First-principles data

## Cu2NiIn in P4/nmm
PBEsol results
average volume per atom: 13.2 A^3/atom

## Zr8Sn3SiGe4 in Cm
PBEsol results
average volume per atom: 19.7 A^3/atom

## Y3Pd2 in P4/mbm
MEAM (force field) results
average volume per atom: 23.3 A^3/atom

## Al3GaP3Sb in Amm2
r2SCAN results
average volume per atom: 22.5 A^3/atom

## HfZr7Au8In4 in Amm2
PBEsol results
average volume per atom: 19.8 A^3/atom

## MnCoCuAl in F-43m
PBEsol results
average volume per atom: 11.8 A^3/atom

## MgZrRuRh in F-43m
r2SCAN results
average volume per atom: 16.1 A^3/atom

## Ti3Ni4Ge4 in Immm
r2SCAN results
average volume per atom: 13.7 A^3/atom

## Ru5Ir in P-62m
PET-OMat-S (machine-learned potential) results
average volume per atom: 13.9 A^3/atom

## Sc2BiS in C2/m
HISS+SOC results
average volume per atom: 21.6 A^3/atom

## In5PAsSb3 in Imm2
PBEsol results
average volume per atom: 31.3 A^3/atom

## LaCoGe2Si in Fmm2
PBEsol results
average volume per atom: 17.5 A^3/atom